Computed values

With r2SCAN+rVV10 on rev-vdW-DF2 geometries, we obtain for an ordered monolayer of the thiol C11H24OS (R-SH → RS* + H*, R = 11-hydroxyundecyl, H* on a surface anion) on bare anatase TiO2(101) (3.45 molecules per nm², 2 per cell) (remark: not checked against measurements; protons moved, so the layer isn't quite the equation's product) an average reaction energy per adsorbate (uncoated surface and gas as reference, negative = favourable) of -1.75 eV.
With BEEF-vdW on rev-vdW-DF2 geometries, we obtain for an ordered monolayer of the phosphonic acid C2H7O3P (R-PO(OH)2 → RPO3H* + ½ H2, R = ethyl) on uncoated TiN(100) substrate (coverage 3.2 molecules nm⁻², 2 per surface cell) (remark: not checked against measurements) an average reaction energy per adsorbate (uncoated surface and gas as reference, negative = favourable) of -2.83 eV and a substrate work function before coating of 3.14 eV.
Calculations on an ordered monolayer of the thiol C2H6S (R-SH → RS* + H*, R = ethyl, H* on a surface anion) on bare Cu2O(111) (3.23 molecules per nm², 1 per cell) with rev-vdW-DF2 (remark: not checked against measurements; a non-stoichiometric surface may be more stable; includes a rearrangement of the surface) yield an average reaction energy per adsorbate (uncoated surface and gas as reference, negative = favourable) of -1.82 eV and a monolayer formation energy per unit area from the uncoated surface and the gas (negative if favourable) of -5.9 eV/nm².
With r2SCAN+rVV10 on rev-vdW-DF2 geometries, we obtain for an ordered monolayer of the carboxylic acid C5H10O2 (R-COOH → RCOO* + ½ H2, R = butyl) on bare (0001)-oriented cobalt surface (coverage 5.44 molecules nm⁻², 2 per surface cell) (remark: not checked against measurements) an average reaction energy per adsorbate (uncoated surface and gas as reference, negative = favourable) of -1.33 eV and a substrate work function before coating of 5.11 eV.
Calculations on an ordered monolayer of the phosphonic acid C12H11O3P (R-PO(OH)2 → RPO3H* + H*, R = biphenyl-4-yl, H* on a surface anion) on bare (001) surface of the monoclinic polymorph of HfO2 (coverage 2.53 molecules nm⁻², 2 per surface cell) with optB88-vdW on rev-vdW-DF2 geometries (remark: not checked against measurements; protons moved, so the layer isn't quite the equation's product; includes a rearrangement of the surface) yield an average reaction energy per adsorbate (uncoated surface and gas as reference, negative = favourable) of -4.62 eV.
Calculations on an ordered monolayer of the amine C12H27N (R-NH2 → RNH2*, R = dodecyl) on bare (110)-oriented molybdenum surface (coverage 4.77 molecules nm⁻², 1 per surface cell) with r2SCAN+rVV10 on rev-vdW-DF2 geometries (remark: not checked against measurements) yield an average reaction energy per adsorbate (uncoated surface and gas as reference, negative = favourable) of -2.01 eV and a substrate work function before coating of 4.76 eV.
Calculations on an ordered monolayer of the phosphonic acid C11H25O4P (R-PO(OH)2 → RPO3H* + ½ H2, R = 11-hydroxyundecyl) on bare W(110) (4.04 molecules per nm², 2 per cell) with BEEF-vdW on rev-vdW-DF2 geometries (remark: not checked against measurements) yield an average reaction energy per adsorbate (uncoated surface and gas as reference, negative = favourable) of -3.01 eV and a substrate work function before coating of 5.07 eV.
With r2SCAN+rVV10 on rev-vdW-DF2 geometries, we obtain for an ordered monolayer of the thiol C8H18S (R-SH → RS* + H*, R = octyl, H* on a surface anion) on bare (-111) surface of the monoclinic polymorph of ZrO2 (coverage 2.25 molecules nm⁻², 1 per surface cell) (remark: not checked against measurements) an average reaction energy per adsorbate (uncoated surface and gas as reference, negative = favourable) of -2.29 eV.
With rev-vdW-DF2, we obtain for an ordered monolayer of the phosphonic acid C8H19O3P (R-PO(OH)2 → RPO3* + H2, R = octyl) on bare (111)-oriented gold surface (coverage 3.43 molecules nm⁻², 1 per surface cell) (remark: not checked against measurements; without the herringbone reconstruction) an average reaction energy per adsorbate (uncoated surface and gas as reference, negative = favourable) of 0.65 eV, a monolayer formation energy per unit area from the uncoated surface and the gas (negative if favourable) of 2.2 eV/nm² and a substrate work function before coating of 5.47 eV.
Calculations on an ordered monolayer of the carboxylic acid C13H26O2 (R-COOH → RCOO* + ½ H2, R = dodecyl) on bare (111)-oriented silver surface (coverage 3.97 molecules nm⁻², 2 per surface cell) with rev-vdW-DF2 (remark: not checked against measurements) yield an average reaction energy per adsorbate (uncoated surface and gas as reference, negative = favourable) of -1.18 eV, a monolayer formation energy per unit area from the uncoated surface and the gas (negative if favourable) of -4.7 eV/nm² and a substrate work function before coating of 4.80 eV.
Calculations on an ordered monolayer of the thiol C18H38S (R-SH → RS* + ½ H2, R = octadecyl) on bare (111)-oriented rhodium surface (coverage 4.6 molecules nm⁻², 2 per surface cell) with r2SCAN+rVV10 on rev-vdW-DF2 geometries (remark: not checked against measurements) yield an average reaction energy per adsorbate (uncoated surface and gas as reference, negative = favourable) of -3.62 eV and a substrate work function before coating of 5.25 eV.
Calculations on an ordered monolayer of the thiol C8H18S (R-SH → RS* + ½ H2, R = octyl) on bare (111)-oriented copper surface (coverage 3.64 molecules nm⁻², 1 per surface cell) with optB88-vdW on rev-vdW-DF2 geometries (remark: not checked against measurements; without the metal adatoms that real thiolates bind) yield an average reaction energy per adsorbate (uncoated surface and gas as reference, negative = favourable) of -1.98 eV.